{"formula": "gaseous FeOCl⁺", "case": "quintet, cation of: chlorooxoiron", "xc": "B2GP-PLYP-D3(BJ)//ωB97X-D3(BJ)", "remark": "spin-contaminated", "septet electronic energy relative to the quintet [eV]": 0.00}
{"formula": "a shorted capacitor of tetragonal (P4mm) BaTiO3 (001) between RuO2-ended SrRuO3(001) electrodes", "case": "17 cation planes thick, ending in BaO, at -1% biaxial strain, cubic perovskite SrRuO3 strained to fit the film, abrupt single-domain model, at the interface that the polarization points toward", "xc": "r2SCAN+rVV10", "remark": "not checked against measurements", "Ba(film)–Ru(electrode) contacts per unit interface area [per nm²]": 26.0, "minimum Ba(film)–Ru(electrode) interatomic distance d_min [angstrom]": 3.40, "average Ba(film)–Ru(electrode) contact distance [angstrom]": 3.40, "Ba(film)–Sr(electrode) contacts per unit interface area [per nm²]": 6.5, "minimum Ba(film)–Sr(electrode) interatomic distance d_min [angstrom]": 3.97, "average Ba(film)–Sr(electrode) contact distance [angstrom]": 3.97}
{"formula": "ZrO2(001) thin-film capacitor (polar Pca21 phase, VO2-terminated SrVO3(001) electrodes, short-circuited)", "case": "8 cation planes thick, cubic perovskite SrVO3 strained to fit the film, abrupt single-domain model, polarization counted from cubic fluorite", "xc": "LDA on r2SCAN+rVV10 geometries", "remark": "the same calculation in HSE06 missed its lab check; the electrode is strained by up to 6.3%; an electrode reconstructed; sensitive to spin", "conduction-band offset from the electrode Fermi level (P away from the interface) [eV]": 1.04, "n-type SBH (polarization into the interface) [eV]": 2.11, "hole barrier height for polarization directed away from the interface [eV]": 2.78, "p-type Schottky barrier with polarisation pointing towards the interface [eV]": 1.71}
{"formula": "splitting of surface-bound CH3CH2CHC into surface-bound CH3CHCHC and one hydrogen adatom on the nickel/silicon-terminated (010) face of NiSi (b the shortest axis, c the longest)", "xc": "harmonic transition-state theory on optB88-vdW//rev-vdW-DF2", "remark": "the same calculation in rev-vdW-DF2 missed its lab check on barriers", "lg(k_fwd/s⁻¹) at 200 °C": 6.4, "lg(k_fwd/s⁻¹) at 300 °C": 7.6, "lg(k_fwd/s⁻¹) at 400 °C": 8.5, "log10 kb (s⁻¹ per site, unit coverages) at 300 °C": 5.4}
{"formula": "gas-phase SiH2Cl2 activation by Ir(CH2CHCH2)(CO)2 through oxidative addition to yield IrH(CH2CHCH2)(SiHCl2)(CO)2", "xc": "ωB97X-D3(BJ)", "Si···H distance for the cleaved bond in the product [angstrom]": 2.51, "product Mayer bond order for the broken silicon–hydrogen bond": 0.12, "Ir–Si internuclear separation for the product's new bond [angstrom]": 2.33, "Mayer bond order (MBO) of the newly formed Ir–Si bond in the product": 0.78, "Ir–H internuclear separation for the product's new bond [angstrom]": 1.62, "Mayer bond order (MBO) of the newly formed Ir–H bond in the product": 0.75}
{"formula": "YSi", "sg": "Cmcm", "case": "Y on Si's site", "xc": "RPBE + defect scattering theory", "remark": "not checked against measurements", "orientationally averaged specific residual resistivity (dilute limit) [μΩ cm per at.%]": 110}
{"formula": "monoclinic HfO2", "sg": "P21/c", "case": "interstitial C, charge +4, C1 symmetry", "xc": "HSE06 at r2SCAN's lattice", "remark": "the structure may be metastable in r2SCAN", "interatomic distance d_C–O from the defect C, averaged over 4 adjacent O atoms [angstrom]": 1.394}
{"formula": "methyl-functionalized amorphous SiO2 (model of SiOCH) with 2.8 Si-CH3/nm² and 1.4 OH/nm²", "case": "tetrakis(ethylmethylamido)hafnium adsorbed, surface cell area 1.45 nm², p = 10 Pa", "xc": "transition-state theory on optB88-vdW//r2SCAN+rVV10", "remark": "not checked against measurements; one patch of a glass that a learned potential made; the slab may have a lower form", "log10 θ_mol,eq (fractional, non-reactive) at 250 °C": -3.8}
{"formula": "dissociative (e,2e) reaction of gas-phase AlFBr leading to neutral AlBr and the F⁺ ion", "xc": "B2GP-PLYP-D3(BJ)//ωB97X-D3(BJ)", "remark": "not checked against measurements", "thermochemical onset at 0 K [eV]": 22.02}
{"formula": "α-Al2O3", "sg": "R-3c", "case": "Mg on Al's site, in its lowest form at each charge", "xc": "HSEsol", "remark": "the supercell may bias an open shell's anisotropy; not checked against measurements", "min eig(Pij), elastic dipole tensor, q = +1, EF − E_VBM = 0 (positive for expansion) [eV]": 8.0, "median eigenvalue of Pij for q = +1 and EF = Ev (positive = lattice expansion) [eV]": 9.1, "highest principal component of the elastic dipole tensor, P_max (charge state +1, Fermi level at the valence band maximum, positive for expansion of the host) [eV]": 15.9}
{"formula": "dissociative electron capture by gaseous Ge2H4 to give GeH2⁻ and GeH2", "case": "parent molecule: digermene", "xc": "r2SCAN-D4//ωB97X-D3(BJ)", "remark": "not checked against measurements", "thermochemical onset at 0 K [eV]": 0.82}
{"formula": "a-InZnO (In:Zn = 5:1)", "case": "In atom (neighbours O at 2.03, 2.09, 2.13, 2.16 and 2.23 Å; H at 2.03 Å; nearest metal In at 3.17 Å; 2.03 Å from the defect) at interstitial H (charge 0; as H on metal; nearest metals In at 2.0 Å, In at 2.1 Å, Zn at 3.1 Å, In at 3.2 Å and In at 3.5 Å)", "xc": "LAK on r2SCAN geometries", "remark": "a learned potential made the glass; the structure isn't a minimum in HSE06; this form is never the stable one in HSE06", "s-projected atomic spin population (PAW sphere) [electrons]": -0.012, "p spin population ρp inside the atom's PAW sphere [electrons]": -0.009, "atomic d spin population ρd within the PAW radius [electrons]": 0.020}
{"formula": "amorphous phase of In-Ga-Zn-O with 1:1:4 cation stoichiometry", "case": "O atom (bonded to 3 In and 2 Zn; to 3 In and 1 Zn without the defect; 2.72 Å from the defect) at interstitial H (charge -1; as H on metal; nearest metals In at 1.8 Å, Ga at 2.4 Å, Zn at 2.6 Å, Zn at 2.7 Å and Ga at 3.3 Å)", "xc": "r²SCAN", "remark": "not checked against measurements; a learned potential made the glass; usually not the lowest form at this charge; without the cell's charged background, about 0.2 eV higher per unit of positive charge; with the core hole its sign may differ", "initial-state O 1s core-level binding energy shift relative to the O average in the defect-free film [eV]": -0.18, "initial-state chemical shift of the O 1s XPS binding energy from the same atom's defect-free value [eV]": -0.24}
{"formula": "gas-phase DEA pathway of AuCl(N2) with AuCl⁻ as the ionic fragment and N2 as the neutral fragment", "xc": "ωB97M-V//ωB97X-D3(BJ)", "remark": "not checked against measurements", "thermochemical onset at 0 K [eV]": -0.92}
{"formula": "Ru(0001)-(2×2) with 0.25 ML of O in hcp sites", "case": "O atom (in ClMoO2; bonded to Mo, and to Ru of the surface; one of 2 alike) of reacted MoO2Cl2 (split into ClMoO2 (on O and Ru) and Cl (on Ru)), surface coverage 0.99 nm⁻²", "xc": "r2SCAN ΔSCF on r2SCAN+rVV10 geometries", "remark": "not checked against measurements; other products may be lower", "O 1s binding energy plus the adsorbate-free surface's work function minus the 1s binding energy of O bonded to Mo in gaseous MoO2Cl2 [eV]": -3.26, "initial-state O 1s chemical shift referenced to Mo-bonded O in the free MoO2Cl2 molecule, after adding the surface's pre-adsorption work function [eV]": -0.34, "final-state effect on the O 1s core-electron binding energy shift from O bonded to Mo in gaseous MoO2Cl2, with energy scales aligned by adding the adsorbate-free surface's work function [eV]": -2.92}
{"formula": "diamond (carbon)", "case": "sodium substitutional, 1×10^20 uncharged defects per cm³, each with 3 unpaired electrons", "xc": "r2SCAN + T-matrix and Boltzmann transport", "remark": "this method missed its lab check; leaves out scattering by the defect's spin or reorientation; rough, as a distortion around the defect is nearly unstable", "defect contribution to the mean phonon scattering rate at 4 THz [ns⁻¹]": 350, "defect contribution to the mean phonon scattering rate at 6 THz [ns⁻¹]": 9.7, "defect contribution to the mean phonon scattering rate at 8 THz [ns⁻¹]": 15, "defect contribution to the mean phonon scattering rate at 12 THz [ns⁻¹]": 53, "defect contribution to the mean phonon scattering rate at 16 THz [ns⁻¹]": 130, "defect contribution to the mean phonon scattering rate at 24 THz [ns⁻¹]": 120}